First-principles data

Li migration by the vacancy mechanism in TiSi2 [Cmcm] (on Si's site, paired with a vacancy of Si, axes a < c < b) was studied in optB86b-vdW on r2SCAN geometries (remark: not checked against measurements), where its vacancy–solute binding energy, positive for attraction equals -0.18 eV. an isolated Cu adatom at the B-type step (triangular microfacet) on Ag(111) was studied in transition-state theory on PBEsol with r2SCAN+rVV10's prefactor (remark: the same calculation in r2SCAN+rVV10 missed its lab check on barriers), where its terrace hopping rate per path at 25 °C equals 6.7e+10 s⁻¹. Within hybrid DFT (HSE06), N_O with an additional F near the a-SiO2/a-InGaZnO4 interface, model 2 (3.5 Å into the amorphous InGaZnO4 from interface 1) (remark: one site in one model; its depth differs with its charge; not checked against measurements) is found to have a detachment energy of fluorine as a free atom, with the charge state staying at -1 of 2.36 eV and a binding energy with respect to atomic F (positive = exothermic binding) at EF = EC of amorphous InGaZnO4 of 3.61 eV. Carbon incorporated on the oxygen sublattice adjacent to aluminum incorporated on the zirconium sublattice (C_{O}–Al_{Zr}) in monoclinic zirconium oxide (charge +2, spin 1/2, on the O site with 3 Zr at a mean 2.09 Å, about C1 symmetry, nucleus: O with 1 C at 1.38 Å and 2 Zr at 2.13 to 2.19 Å, 1.38 Å from the atom with the most spin) was studied in r2SCAN on HSE06 geometries (remark: in a test radical the isotropic part was over 25% off the all-electron value), where its isotropic ¹⁷O hyperfine constant A_iso equals -13.7 MHz and its ¹⁷O dipolar hyperfine coupling T (A∥ = a_iso + 2T) equals -10.3 MHz. the gas-phase reaction Ta(OH)2F3 + H2O → Ta(OH)3F2 + HF was studied in ωB97M-V//ωB97X-D3(BJ) (remark: this method missed its lab check on transition metals' reaction enthalpies), where its enthalpy change of the reaction at 298 K equals 38.8 kJ/mol, its ΔG_rxn (100 °C, 1 bar) equals 42.3 kJ/mol, its ΔG_rxn (200 °C, 1 bar) equals 43.1 kJ/mol, its ΔG_rxn (300 °C, 1 bar) equals 43.8 kJ/mol and its ΔG_rxn (400 °C, 1 bar) equals 44.3 kJ/mol. Within HSE06 on r2SCAN geometries, an O atom (bonded to 2 Ga and 1 Zn; 3.03 Å from the defect) at an O vacancy holding one H (charge +1; as H on metal; the missing O was bonded to 1 In, 1 Ga and 1 Zn; nearest metals Zn at 2.0 Å, Ga at 2.0 Å, In at 2.9 Å, Ga at 3.1 Å and Ga at 3.2 Å) in amorphous InGaZnO_x (In/Ga/Zn molar ratio 1/2/1) (remark: such values missed their lab check; a learned potential made the glass) is found to have a C_Q (e²qQ/h) of ¹⁷O of 4.94 MHz. Within r2SCAN on HSE06 geometries, the cobalt interstitial (Co_{i}) in Si (elemental silicon) (charge 0, spin 1/2, about D3d symmetry, nucleus: Si with 4 Si at 2.35 to 2.36 Å, 3.55 Å from the atom with the most spin, mean of 6 alike) (remark: not HSE06's ground state; the isotropic part lacks core polarization) is found to have a ²⁹Si isotropic hyperfine coupling constant of -2.39 MHz and a b(²⁹Si) (A∥ = a + 2b) of -0.90 MHz. Tin incorporated on the gallium sublattice adjacent to sulfur incorporated on the nitrogen sublattice (Sn_{Ga}–S_{N}) in GaN (gallium mononitride) (net spin 0 μB at charge +2 and 1 μB at charge +1, in a metastable form at charge +2) was studied in HISS + one-dimensional multiphonon theory with HSE06 coupling (remark: the pair isn't bound at some charges; from an extrapolated curve; near or past the s-wave limit, so it only shows fast capture; such values missed their lab check badly, and real capture can be far faster), where its direct NMP electron capture cross section, 300 K, charge state +2 equals 1.3e-12 cm². Within DFT (r2SCAN), B bound to the V vacancy in trigonal V2N (divanadium nitride) [P-31m, #162] (B next to 1 N) is found to have a shortest B-N interatomic distance of 1.59 Å and a distance from B to the nearest ideal V lattice site (vacant) of 1.36 Å. Cadmium incorporated on the carbon sublattice (Cd_{C}) in cubic HfC (hafnium(IV) carbide) [Fm-3m, #225] (rich limits set by the pure elements or spontaneous vacancies, ignoring other compounds) was studied in optB86b-vdW on r2SCAN geometries (remark: not checked against measurements), where its Cd impurity formation energy in the Hf-rich limit, referenced to bulk Cd equals 4.44 eV and its Cd impurity formation energy in the C-rich limit, referenced to bulk Cd equals 5.86 eV. bismuth–nitrogen-vacancy complex, with bismuth on the boron sublattice, in a free-standing hexagonal BN monolayer was studied in rev-vdW-DF2 (remark: depends on the cell's size; not checked against measurements), where its binding energy of the complex (neutral defects, energy released on pairing) equals 3.63 eV. Within ωB97M-V//ωB97X-D3(BJ), the gas-phase dissociation Hf(SiH3)(NMe2)3⁻ → Hf(SiH3)(NMe2)2 + NMe2⁻ (remark: not checked against measurements; the ion is at best metastable; a dipole-bound anion wouldn't show in this basis) is found to have a dissociation energy at 0 K of 3.74 eV. Within ωB97M-V/C-PCM//B3LYP-D4 with no outer waters and a literature proton hydration energy, the reaction [Cr(C6H4O2)(H2O)4]⁺(aq) ⇌ [Cr(C6H4O2)(OH)(H2O)3](aq) + H⁺(aq) (ligand, in any protonation state: catecholate) (remark: the same calculation in ωB97M-V/SMD missed its lab check) is found to have a −log₁₀ Ka (T = 25 °C) of 1.9. Within RPBE ΔSCF on r2SCAN+rVV10 geometries, a Cl atom (in Cl5Si2; bonded to Si; one of 4 alike) of reacted Si2Cl6 (split into Cl5Si2 (on Al) and Cl (on Al)) on clean (111) surface of aluminum (coverage 0.91 per nm²) (remark: not checked against measurements; other products may be lower; a charge-transfer final state, so the main line may lie higher) is found to have a ΔBE(Cl 2p3/2) vs. Cl bonded to Si in Si2Cl6(g) (adsorbate-free surface work function Φ added) of -2.50 eV. a P4mm PbTiO3(001) ferroelectric capacitor with SrO-terminated SrRuO3(001) top and bottom electrodes in short circuit (17 cation planes thick, ending in TiO2, cubic perovskite SrRuO3 strained to fit the film, abrupt single-domain model, with Nb in place of all the outermost cations at its top interface, polarized away from the top interface, reached by spontaneous reversal from the opposite polarity) was studied in LDA on r2SCAN+rVV10 geometries (remark: not checked against measurements; sensitive to the k-mesh; carriers spilled into the film in r2SCAN+rVV10, so barriers and fields reflect a pinned band edge, not the interface; electrons in the film probably pin an interface's barrier; sensitive to spin in the reference capacitor; a band edge is near the Fermi level in r2SCAN+rVV10, so carriers may spill into the film in the reference capacitor), where its shift of the top interface's electron barrier from the stoichiometric interface's (with the stoichiometric capacitor polarized the opposite way) equals 0.40 eV. Within DFT-PBEsol, argon hopping between interstitial positions in theta-aluminium oxide (path: the lowest for long-range travel along one line, charge 0) (remark: not checked against measurements) is found to have an E_mig of 0.31 eV, a migration volume (positive if pressure raises the barrier) of 0.0 Å^3, a strain derivative of the migration barrier for biaxial strain in the (001) plane (tensile positive) of -10 meV/% and a strain sensitivity of the diffusion (migration) barrier, ∂Em/∂ε, uniaxial stress along [100], tension positive of 24 meV/%.